Simulation summary

Formula & Space group & System & Method & Remark & Result \\
\hline
[Co(C$_3$H$_2$O$_4$)(H$_2$O)$_4$]⁺ in aqueous solution & - & octahedral, singlet, ligand bound by 2 carboxyl O; ligand, in any protonation state: malonate & B3LYP-D4/C-PCM with no outer waters & - & harmonic frequency of the highest-energy normal mode 3775 cm⁻¹ \\
Mo(110) (clean surface) & - & Cl atom (bonded to Al) of intact adsorbed AlCl3, adsorption density 0.89 nm⁻² & r2SCAN ΔSCF on r2SCAN+rVV10 geometries & its lab check passed, but had no case like this; at best metastable, as a reacted form is lower; a charge-transfer final state, so the main line may lie higher & BE(Cl 2p3/2) relative to the Fermi edge with single-line experimental calibration 198.67 eV \\
OH-terminated amorphous HfO$_2$ (6.7 OH nm⁻²) & - & reaction C4H10N* + H2O → BuNH2 + OH* at a full inhibitor layer of butylamine (bound by BuNH2 + OH* → C4H10N* + H2O; 4.2 per nm²), lateral cell area 1.19 nm², under 10 Pa of gas & transition-state theory on rev-vdW-DF2//r2SCAN+rVV10 & r2SCAN+rVV10 missed its lab check on layers' densities and losses; a higher saddle may lie on the way; a lower path may exist; an unconfirmed saddle; one patch of a glass that a learned potential made; with estimated vibrations & Arrhenius activation energy of the reaction from the adsorbed state at 250 °C 1.03 eV; log10[k(250 °C)/s⁻¹] for the adsorbed precursor state reacting 5.8; log10 of the back-reaction rate constant in s⁻¹ at 250 °C 7.6; log10 of the reactive uptake coefficient at 250 °C -4.5 \\
the gas-phase reaction ZrCl2(NH2)2 → ZrCl(NH2)2 + Cl & - & - & ωB97M-V//PBE0-D3(BJ) & not checked against measurements & enthalpy of bond dissociation at 298 K 495.8 kJ/mol; reaction Gibbs free energy at 298 K and 1 bar 457 kJ/mol; reaction Gibbs free energy at 500 K and 1 bar 430 kJ/mol; reaction Gibbs free energy at 700 K and 1 bar 404 kJ/mol \\
alpha-cristobalite SiO$_2$ (101) surface, single silanol coverage 4.9 /nm² & - & reaction O-AlMe(OiPr)* + O3 → O-Al(OiPr)(CH2-OOOH)* (oxidant's insertion; following O-H* + AlMe2(OiPr) → O-AlMe(OiPr)* + CH4; the grafted Al is bonded to one O and one OH of the surface), 1.63 nm² supercell & RPBE//r2SCAN+rVV10 & not checked against measurements; one determinant describes ozone poorly & forward reaction barrier from the adsorbed state 0.68 eV; apparent barrier referenced to separated reactants 0.76 eV; reverse barrier 1.77 eV; overall activation energy, largest rise from any state to a later one 0.76 eV \\
amorphous Ga$_2$O$_3$ (a-Ga$_2$O$_3$) & - & O atom (bonded to 3 Ga; 3.00 Å from the defect) at an O vacancy holding one H (charge -1; as H on metal; the missing O was bonded to 3 Ga; nearest metals Ga at 1.3 Å, Ga at 1.8 Å, Ga at 2.5 Å, Ga at 3.0 Å and Ga at 3.1 Å) & HSE06 on r2SCAN geometries & such values missed their lab check; a learned potential made the glass; metals trap two of the electrons, and in HSE06 such forms are almost never as stable as charge +1 & nuclear quadrupole coupling constant C_Q of ¹⁷O 4.66 MHz \\
excess Ru atom in non-crystalline ZrB$_2$ & - & seeded in the largest open-volume sites and relaxed, site-averaged & RPBE on r2SCAN geometries & not checked against measurements; a learned potential made the glass & E$_{sol}$ vs. bulk Ru -0.24 eV \\
bare Ru(0001) & - & tetrakis(ethylmethylamido)hafnium adsorbed on a full inhibitor layer of butylphosphonic acid (bound by BuPO3H2 → PC4H10O3* + ½ H2; 5.7 per nm²), less one molecule per cell,, 1.57 nm² cell, gas at 10 Pa & transition-state theory on rev-vdW-DF2//r2SCAN+rVV10 & not checked against measurements; the reference layer relaxed to a lower form; with estimated vibrations & log₁₀ of the equilibrium fractional surface coverage of the undissociated molecule at 250 °C, reactions excluded -11.6 \\
CO2 adsorbed on hydroxylated α-Al2O3(0001), with 15.3 bridging OH per nm² & - & coverage 0.73 per nm², intact & r2SCAN+rVV10 & - & net charge of the adsorbed species by Bader partitioning -0.03 e; vacuum-level change caused by the adsorbate 0.06 eV \\
C–Ta pair (neutral atoms, isolated) & - & lowest-lying state found, rV(r)/(Z_1Z_2) in atomic units & scalar-relativistic r2SCAN & not checked against measurements & screening function of the repulsive pair potential at 0.5 Å 0.0527; screening function of the repulsive pair potential at 0.6 Å 0.0351; screening function of the repulsive pair potential at 0.7 Å 0.0233 \\
4H-silicon carbide & P6$_3$mc, #186 & $\mathrm{Va_{Si}}$–$\mathrm{F_{i}}$ pair, 4H polytype, charge -1, spin 1, on the hexagonal site of Si, about Cs symmetry, nucleus: C with 3 Si at 1.81 to 1.83 Å, with the most spin, mean of 3 alike & PBEsol on HSE06 geometries & - & isotropic HFCC for ¹³C 43.9 MHz; ¹³C anisotropic hyperfine parameter b (A∥ = a + 2b) 21.3 MHz; ∫(ρ↑ − ρ↓) dV over the atom's Voronoi cell 0.472 electrons \\
amorphous InGaZnO4 (cooled at 270 K/ps) & - & Ga atom (bonded to 4 O at 1.81 to 1.89 Å), defect-free, quenched sample 7 & LAK on r2SCAN geometries & such values missed their lab check; a learned potential made the glass & quadrupole interaction constant C_Q of the ⁷¹Ga nucleus 16.5 MHz \\